We ran GW (G0W0 from r²SCAN) on tetragonal Hf$_3$SiO$_8$ in I$\bar{4}$2m and found that its computed direct band gap is 7.16 eV, its Z$_{VBM}$ is 0.79, its renormalisation factor Z at the conduction-band minimum is 0.83, its computed band gap with SOC is 6.91 eV and its computed minimum direct band gap with spin-orbit coupling is 7.15 eV.